When LuSc$_3$H$_4$O$_4$Se$_4$ [Cm, No. 8] is calculated with AM05, the direction-averaged hole mass m$_h$ (harmonic mean) is 0.639 m0. When ScBiSb2Te6 [R3m] is calculated with r²SCAN+rVV10, the calculated largest E$_g$ near the Fermi energy is 0.686 eV and the calculated E$_{gap}$ (HOMO-LUMO) is 0.686 eV. We ran DFT-PBEsol on ScHfAu$_4$ [P4/mmm, No. 123] (remark: without LO-TO splitting) and found that its ω$_{max}$(Γ) is 242 cm^-1. We ran r²SCAN+SOC on Te incorporated on the S sublattice (next to 3 Co and 1 S) in Co$_3$CuS$_8$ [R$\bar{3}$, No. 148] (1/16 substitution) (remark: doubtful: it includes the strain energy of another functional's geometry) and found that its substitution energy is 0.9 eV. We ran DFT-r2SCAN on Rb$_9$BaCu$_2$Sb$_4$ [P1, No. 1] (long dopant–dopant distance) (remark: doubtful: the moment doesn't fit the electron count, so bands are partly filled on this k-mesh) and found that its calculated largest E$_g$ near the Fermi energy is 0.464 eV and its calculated E$_{gap}$ (HOMO-LUMO) is 0.000 eV. When Ag$_2$Cu$_3$ [R$\bar{3}$m, No. 166] is calculated with DFT-PBEsol, the mean density of states in a window of roughly ±0.2 eV centred on E$_F$ is 0.291 states/eV per atom. When Se incorporated on the N sublattice (site 4 of 6) in SrMoN$_3$ [P1, No. 1] (1/18 substitution) is calculated with PET-OMat-S (machine-learned potential), the substitution energy is 0.8 eV. We ran DFT (LDA) on a neutral O vacancy defect in Ti$_5$Ge$_3$O [P6$_3$/mcm, No. 193] (relative to the pure elements, supercell of 36 atoms) (remark: doubtful: it includes the strain energy of another functional's geometry) and found that its E$_f$ is 5.4 eV. When Rb incorporated on the Cs sublattice in CsKMgPb [P2$_1$/m, No. 11] (25% Rb doping) is calculated with DFT-HSE06, the lattice parameter a is 7.181 Å, the cell length b is 6.708 Å, the c is 7.641 Å, the average distance from the dopant site to its 15 nearest neighbors is 4.269 Å and the lattice volume change on a per-atom basis is -1.150 %. We ran DFT-PBEsol on a slab model of the (11$\bar{2}$0) surface of LaHg$_2$ (approximately 8 Å thick, with Cd on the outermost Hg sites) and found that its mean density of states in a window of roughly ±0.2 eV centred on E$_F$ is 0.938 states/eV per atom. When Cu$_2$C$_3$S$_3$ [P$\bar{1}$, No. 2] is calculated with DFT-r2SCAN, the lattice parameter a is 3.884 Å, the cell length b is 8.230 Å and the c is 8.319 Å. We ran MS-B86bl on Cu$_3$AsSe$_4$ [P$\bar{4}$3m, No. 215] and found that its mean density of states in a window of roughly ±0.4 eV centred on E$_F$ is 0.455 states/eV per atom.